{"compound": "TiSi₂", "space_group": "Cmcm", "system": "Hf-on-Si substitution, most stable of the symmetry-inequivalent sites", "method": "r2SCAN", "remark": "not checked against measurements", "solution energy (against bulk Hf and bulk Si) [eV]": 0.96}
{"compound": "ZrSi2", "space_group": "Cmcm", "system": "Al on Si's site, the lowest of the inequivalent sites, rich limits set by the pure elements or spontaneous vacancies, ignoring other compounds", "method": "RPBE on r2SCAN geometries", "remark": "not checked against measurements", "solution energy (Zr-rich, Al from bulk Al) [eV]": -0.90, "solution energy (Si-rich, Al from bulk Al) [eV]": -0.07}
{"compound": "Ta", "space_group": "P4₂/mnm", "system": "substitutional Ni atom, most stable of the symmetry-inequivalent sites", "method": "RPBE on r2SCAN geometries", "remark": "not checked against measurements", "solution energy (against bulk Ni) [eV]": -0.36}
{"compound": "an extra Al atom in amorphous GeSe", "system": "charge +1, Fermi level at mid-gap, mean over cells' lowest sites", "method": "PBEsol on r2SCAN geometries", "remark": "not checked against measurements; a learned potential made the glass", "solution energy (against bulk Al) [eV]": -0.92, "solution energy (against a free Al atom) [eV]": -4.73}
{"compound": "NbSi₂", "space_group": "P6₂22", "system": "one O atom captured by the Nb monovacancy, O coordinated by 3 Si, vacancy formation energy included, O referenced to O₂ gas and removed Nb to elemental Nb", "method": "RPBE on rescaled r2SCAN geometries", "remark": "not checked against measurements", "solution energy (without zero-point energy) [eV]": 2.15, "solution energy (with zero-point energy from r2SCAN) [eV]": 2.18}
{"compound": "Ti₂AlC", "space_group": "P6₃/mmc", "system": "Zn-on-Al substitution", "method": "RPBE on r2SCAN geometries", "remark": "not checked against measurements", "solution energy (against bulk Zn and bulk Al) [eV]": 0.66}
{"compound": "TiO₂ in non-crystalline form", "system": "one triplet O2 molecule, most stable site in a single supercell, center 2.29 Å from the nearest unperturbed host atom, shortest guest–host distance d(O–O) = 2.48 Å", "method": "rev-vdW-DF2 on r2SCAN+rVV10 geometries", "remark": "not checked against measurements; a learned potential made the glass; bonds of the glass change; the search can miss sites where the gas takes an electron or reacts", "solution energy (from the free gas, negative if bound) [eV]": 0.98}
{"compound": "ZrB₂", "space_group": "P6/mmm", "system": "Zn-on-Zr substitution, chemical potentials bounded by the elemental phases or spontaneous vacancy formation, competing compounds not considered", "method": "PBEsol on r2SCAN geometries", "remark": "not checked against measurements; may not be converged with the cell's size", "solution energy (Zr-rich, Zn from bulk Zn) [eV]": 4.76, "solution energy (B-rich, Zn from bulk Zn) [eV]": 1.52}
{"compound": "Ir", "space_group": "Fm3̄m", "system": "substitutional K atom", "method": "PBEsol on r2SCAN geometries", "remark": "not checked against measurements", "solution energy (against bulk K) [eV]": 5.17}
{"compound": "TaN", "space_group": "P6̄2m", "system": "Fe-on-Ta substitution, most stable of the symmetry-inequivalent sites", "method": "optB86b-vdW on r2SCAN geometries", "remark": "not checked against measurements; may not be converged with the cell's size", "solution energy (against bulk Fe and bulk Ta) [eV]": 2.49}
{"compound": "RuO₂", "space_group": "P4₂/mnm", "system": "one B atom captured by the O monovacancy, B with 4 O nearest neighbours, energy includes creating the O vacancy, μ(B) from α-rhombohedral B, μ(O) from pure O", "method": "r2SCAN+rVV10 on rescaled r2SCAN geometries", "remark": "not checked against measurements; run without spin, though r2SCAN would give the crystal moments", "solution energy (without zero-point energy) [eV]": 2.00}
{"compound": "Nb₄N₃", "space_group": "I4/mmm", "system": "K-on-Nb substitution, most favorable crystallographically distinct site, rich conditions limited only by the pure elements or spontaneous vacancies, no other intermetallics or compounds included", "method": "r2SCAN", "remark": "not checked against measurements", "solution energy (Nb-rich, K from bulk K) [eV]": 3.98, "solution energy (N-rich, K from bulk K) [eV]": 2.35}
{"compound": "Mo₃Al", "space_group": "Pm3̄n", "system": "In-on-Mo substitution", "method": "RPBE on r2SCAN geometries", "remark": "not checked against measurements", "solution energy (against bulk In and bulk Mo) [eV]": 2.43}
{"compound": "IrSi", "space_group": "Pnma", "system": "Br interstitial, ground-state site, kick-out geometry with Br on the Si site, Br neighbors: 6 Ir and 3 Si, matrix Si shifted off-lattice, Br source gas: Br₂", "method": "r2SCAN", "remark": "not checked against measurements; the lowest interstitial has a host atom off its site, which may take a high barrier to reach; the small cell strains the interstitial, raising its energy", "solution energy (without zero-point energy) [eV]": 5.82, "solution energy (with zero-point energy) [eV]": 5.84}
{"compound": "RhAl", "space_group": "Pm-3m", "system": "Ge on Al's site", "method": "r2SCAN", "remark": "not checked against measurements", "solution energy (against bulk Ge and bulk Al) [eV]": 1.98}
{"compound": "Ni₃Si", "space_group": "Pm3̄m", "system": "Ta interstitial", "method": "optB86b-vdW on r2SCAN geometries", "remark": "not checked against measurements; a lower, disordered structure isn't counted; it pushes an atom of Ni off its site", "solution energy (against bulk Ta) [eV]": 3.66}